DFT results

InGaZnO4 in the amorphous state, O atom (bonded to 3 In and 1 Zn; 3.21 Å from the defect) at an O vacancy (charge 0; the missing O was bonded to 2 In, 1 Ga and 1 Zn; nearest metals In at 2.0 Å, In at 2.1 Å, Ga at 2.4 Å, Zn at 2.4 Å and In at 3.2 Å)
functional: LAK on r2SCAN geometries
remark: such values missed their lab check; a learned potential made the glass
electric quadrupole coupling constant C_Q of the O-17 nucleus: 1.37 MHz